DFT results

## baddeleyite-type HfO<sub>2</sub>, osmium substituting for hafnium (Os<sub>Hf</sub>), charge -3, spin 1/2, about C1 symmetry, nucleus: O with 1 Os at 2.01 Å and 3 Hf at 2.07 to 2.22 Å, 2.01 Å from the atom with the most spin
r2SCAN on HSE06 geometries results
remark: this charge is never the stable one; the sign means little, as η is near 1
nuclear quadrupole coupling constant of ¹⁷O: 1.73 MHz

## alpha-Al2O3 (space group R-3c), Hf on Al's site next to a vacancy of Al, charge +1, spin 3/2, about C1 symmetry, nucleus: O with 3 Al at 1.89 to 1.95 Å, 3.23 Å from the atom with the most spin
r2SCAN on HSE06 geometries results
remark: the ground state is unsure
nuclear quadrupole coupling constant of ¹⁷O: -11.9 MHz
Voronoi atomic spin population ρ: 0.733 electrons

## HfZrO<sub>4</sub> (space group Pc), hydrogen-gallium pair (H<sub>i</sub>–Ga<sub>Hf</sub>), polar orthorhombic phase, Hf and Zr in alternate (001) planes, charge +1, spin 1/2, about C1 symmetry, nucleus: O with 2 Hf at 2.05 to 2.12 Å and 1 Zr at 2.16 Å, 4.86 Å from the atom with the most spin
r2SCAN on HSE06 geometries results
remark: a lower, rearranged state exists
nuclear quadrupole coupling constant of ¹⁷O: 0.92 MHz
Voronoi atomic spin population ρ: 0.033 electrons

## MgO, titanium-boron pair (Ti<sub>Mg</sub>–B<sub>Mg</sub>), charge +2, spin 1/2, about C1 symmetry, nucleus: O with 5 Mg at 2.09 to 2.14 Å and 1 Ti at 2.15 Å, 2.15 Å from the atom with the most spin
r2SCAN on HSE06 geometries results
nuclear quadrupole coupling constant of ¹⁷O: -0.75 MHz
Voronoi atomic spin population ρ: 0.019 electrons

## monoclinic ZrO<sub>2</sub>, nitrogen-nitrogen pair (N<sub>O</sub>–N<sub>O</sub>), charge +3, spin 1/2, on the O site with 3 Zr at a mean 2.09 Å and the O site with 3 Zr at a mean 2.09 Å, about C1 symmetry, nucleus: O with 4 Zr at 2.15 to 2.26 Å, 2.63 Å from the atom with the most spin
r2SCAN on HSE06 geometries results
nuclear quadrupole coupling constant of ¹⁷O: -0.87 MHz
Voronoi atomic spin population ρ: 0.009 electrons

## β-Ga<sub>2</sub>O<sub>3</sub> (space group C2/m), tin-carbon pair (Sn<sub>Ga</sub>–C<sub>O</sub>), charge 0, spin 1/2, on the Ga site with 6 O at a mean 2.00 Å and the O site with 3 Ga at a mean 1.87 Å, about Cs symmetry, nucleus: O with 3 Ga at 1.84 to 1.97 Å, 2.95 Å from the atom with the most spin
r2SCAN on HSE06 geometries results
remark: this charge is never the stable one
nuclear quadrupole coupling constant of ¹⁷O: 6.40 MHz
Voronoi atomic spin population ρ: 0.036 electrons

## alpha-quartz SiO<sub>2</sub> (space group P3<sub>2</sub>21), potassium-aluminum pair (K<sub>i</sub>–Al<sub>Si</sub>), charge +1, spin 1/2, about C1 symmetry, nucleus: O with 1 Si at 1.63 Å, 1 Al at 1.75 Å and 1 K at 2.87 Å, 2.37 Å from the atom with the most spin
r2SCAN on HSE06 geometries results
remark: HSE06, which gave the structure, may spread the hole too far
nuclear quadrupole coupling constant of ¹⁷O: 5.35 MHz
Voronoi atomic spin population ρ: 0.340 electrons

## HfSiO<sub>4</sub> (space group I4<sub>1</sub>/amd), vacancy-titanium pair (V<sub>O</sub>–Ti<sub>Hf</sub>), charge +1, spin 1/2, about Cs symmetry, nucleus: O with 1 Si at 1.62 Å, 1 Hf at 2.09 Å and 1 Ti at 2.16 Å, 2.16 Å from the atom with the most spin, mean of 2 alike
PBEsol on HSE06 geometries results
remark: the sign means little, as η is near 1
nuclear quadrupole coupling constant of ¹⁷O: -2.38 MHz